Formula, System, Functional, Remark, ¹¹⁵In quadrupolar coupling constant C_Q [MHz], EFG asymmetry parameter η
amorphous InGaZnO4 of low density (5.24 g/cm³), "In atom (with a share of the trapped electrons; neighbours O at 2.07, 2.11 and 2.12 Å; nearest metal In at 2.77 Å; 1.46 Å from the defect) at an O vacancy (charge 0; the missing O was bonded to 3 In and 1 Zn; nearest metals In at 1.5 Å, In at 2.0 Å, Zn at 2.8 Å, In at 2.8 Å and In at 3.3 Å)", r2SCAN, "such values missed their lab check, which had only other elements; a learned potential made the glass", 248, 0.32